Simulation summary

hydroxylated (-111) surface of monoclinic HfO2 (2.3 terminal OH/nm², 2.3 bridging OH/nm², 2.3 H2O/nm²), surface Hf atom (bonded to 6 O, and to F of the adsorbate; 2.0 Å below the adsorbate-free surface's top heavy atom; one of 2 alike) beside intact adsorbed MoF6, at a coverage of 0.76/nm² | HSE06 ΔSCF on r²SCAN+rVV10 geometries (remark: its lab check passed, but had no case like this; a bond of the surface opens; less sure for a transition metal in a compound) | core-level Hf 4f7/2 binding-energy shift (relative to the substrate's own line) 0.30 eV
overall reaction W(CO)6(g) + (18/5) CH3CH(CH3)OH(g) → W(s) + (24/5) CH3C(CH3)O(g) + (12/5) CO2(g) | CCSD(T) with measured sublimation enthalpies | reaction enthalpy at 298 K -0.45 eV